First-principles data

Calculations on a (110)-oriented surface of Cs2NaP3O6S3 (P213) with DFT-r2SCAN yield a surface energy of 0.13 J/m2. With DFT-r2SCAN, we obtain for a (10-14)-oriented surface of YGaAl (P63/mmc) a surface energy of 1.20 J/m2. With DFT-PBEsol, we obtain for the (01-11) surface of GeTe2 (P-3m1) a surface energy of 0.26 J/m2. With r2SCAN+U, we obtain for a (10-11)-oriented surface of Ni4SiO7 (P63) (remark: may be polar) a surface energy of 1.29 J/m2.